Crystal & Case & Functional & Remark & d_avg of the bonds involved in the stretching mode [Å] \\
\hline
otherwise H-covered Si(110) & band of the Si-H stretch of SiH bonded to Ge and two Si (one mode per cell) at the reacting site before the step SiH2Cl2(g) → SiHCl2* + H* (at two bonded surface atoms (bare Ge and bare Ge)), 1.3 nm² cell & DFT-PBEsol & - & 1.513 \\
α-cristobalite SiO2(101) slab bearing 4.9 single silanols (≡Si-OH) per square nanometer of surface & band of the antisymmetric C-H stretch of CH3 bonded to O (4 modes per cell) at the reacting site after the step O-H* + Si(nPr)(OMe)3 → O-Si(nPr)(OMe)2* + MeOH, 1.6 nm² surface cell & rev-vdW-DF2 & the product may have lower forms & 1.100 \\